Simulation summary

crystal; symmetry; case; theory; remark; result
Sc2SiS; R-3m, no. 166; -; r2SCAN+rVV10; -; volume per atom 19 Å3/atom
TiVMo2N4; P2/m; -; r2SCAN; -; "a 4.883 angstrom; lattice parameter b 2.832 angstrom; c lattice constant 5.520 angstrom; ρ_calc 7.542 g/cc; mean nearest-neighbor separation 2.118 angstrom; average nearest-neighbor distance around Ti (CN = 6) 2.149 angstrom"
Ta3In; P4/mmm, no. 123; -; SG4; -; volume per atom 18 Å3/atom
FeCoGe4; Cmmm; -; optB88-vdW; -; magnetization M 0.1 μB per atom
rock salt NpN; -; Y incorporated on the Np sublattice, 1 out of 16; r2SCAN; -; "DOS within ~0.4 eV of E_F 0.875 states/eV per atom; near-E_F spin polarization 60.14 %; total spin magnetic moment of the cell 54.79 μ_B; maximum site-projected spin moment 3.103 μ_B"
Cs2TiBr5I; I4mm; neutral Ti vacancy, 36-atom cell; LDA; -; "calculated widest band gap in the vicinity of the Fermi level 0.775 eV; calculated E_LUMO − E_HOMO 0.775 eV"
Pt2S3Se; Pm, no. 6; neutral Pt vacancy (next to 5 S and 1 Se), 24 atoms/cell; LDA; doubtful: the cell, or its vacuum, may be too small for this result; calculated E_LUMO − E_HOMO 0.000 eV
ZrPd5As; P4/mmm, no. 123; neutral Zr interstitial, 28-site supercell, all Δμ = 0 relative to the elemental phases; r2SCAN; -; E_form 1.7 eV